First-principles data

formula & space group & theory & remark & formation enthalpy [eV/atom] & measured \\
\hline
Zr$_2$BAs & Cmcm & LDA & doubtful: it includes the strain energy of another functional's geometry & -0.87 & - \\
BiInO$_3$ & Pnma & PBEsol+D3 & - & -1.47 & - \\
CoNi$_5$In$_2$ & I4/mmm & HSE06 & doubtful: it relaxed to a cell whose proportions differ from the given one's by over 8% & -0.10 & - \\
V$_2$Ni$_2$Au & P4/mbm & PBEsol & - & -0.12 & - \\
Mg$_2$Zn$_3$Se$_2$O$_3$ & P1 & HSE06 & - & -1.52 & - \\
ordered Al$_{0.5}$Ga$_{0.5}$B$_2$ & Fmm2 & SevenNet-l3i5 (machine-learned potential) & - & 0.14 & - \\
TiTe2 & P63mc & SevenNet-l3i5 (machine-learned potential) & doubtful: it includes the strain energy of another functional's geometry & -0.73 & TiTe2 (P-3m1): formation enthalpy = -50.9 kcal/mol, or -0.736 eV/atom \\
TaGe & P6$_3$/mmc & r2SCAN & - & -0.10 & - \\
Cd2BiSbO6 & R-3 & LDA & - & -1.51 & - \\
TiPt2Al5 & I4/mmm & vdW-DF-cx & - & -0.69 & - \\
Cu$_3$HgZn & C2/c & BEEF-vdW & doubtful: it includes the strain energy of another functional's geometry & 0.16 & - \\
Rb$_3$SbF$_6$ & R3 & PBEsol & - & -2.61 & - \\
Ti$_4$Pd$_4$AgAu$_3$ & Imm2 & r2SCAN & doubtful: it includes the strain energy of another functional's geometry & -0.56 & - \\
AuAlSe$_2$ & R3m & HSE06 & doubtful: it includes the strain energy of another functional's geometry & -0.45 & - \\
Y$_2$TaMoCSi$_2$ & Cm & r2SCAN & - & -0.70 & - \\
Sn$_5$Hg$_2$Se$_3$Te$_4$ & Imm2 & WC & doubtful: it includes the strain energy of another functional's geometry & -0.29 & - \\
ordered Mg$_{0.5}$Zn$_{0.5}$Se & I$\bar{4}$2d & MS-B86bl & - & -0.95 & - \\
BaSrScNbO$_6$ & R3 & r2SCAN & - & -3.46 & - \\
TiPtAl & P6$_3$/mmc & HSE06 & doubtful: it includes the strain energy of another functional's geometry & -1.04 & - \\
MgScBi & P4/nmm & LAK & - & -0.31 & - \\
Fe$_3$Pd & Immm & PBEsol & - & 0.08 & - \\
NaHSe & Ama2 & r²SCAN+D3(BJ) & doubtful: it relaxed to a cell whose proportions differ from the given one's by over 8% & -0.71 & NaHSe (II, R-3m): formation enthalpy = -27.8 kcal/mol \\
Mo$_2$TaSe$_2$Te$_4$ & P3m1 & LDA & doubtful: it includes the strain energy of another functional's geometry & -0.46 & - \\
Sr$_2$Ga$_2$Bi & Cmmm & BLYP & - & -0.66 & - \\
ordered Mg$_{0.8}$Hg$_{0.2}$Te & R$\bar{3}$m & revTPSS & - & -0.70 & - \\
Ca$_2$TeSe$_2$ & I4/mmm & WC & doubtful: it includes the strain energy of another functional's geometry & -1.44 & - \\
Li$_2$V$_2$Se$_3$S & P3m1 & r2SCAN & - & -1.12 & - \\
Hf$_2$TiSe$_3$Te$_3$ & P3m1 & rev-vdW-DF2 & - & -1.04 & - \\
ScPdNS & P4/mmm & r2SCAN & - & -0.91 & - \\
Ga$_6$S$_2$OSe$_6$ & Imm2 & SCAN & doubtful: it includes the strain energy of another functional's geometry & -0.77 & - \\
InGa$_2$BSb$_4$ & R3m & PET-OMat-S (machine-learned potential) & - & 0.15 & - \\
CeS$_2$ & P4/nmm & r2SCAN & - & -1.99 & CeS2 (phase not stated): formation enthalpy = -153.9 kcal/mol (298 K) \\